tetragonal Al2 Cu1 Ni1 (P4/mmm, tetragonal) by GGA-PBE → lowest q = 0 optical phonon frequency ν_opt (minus sign if imaginary) 145.3 cm-1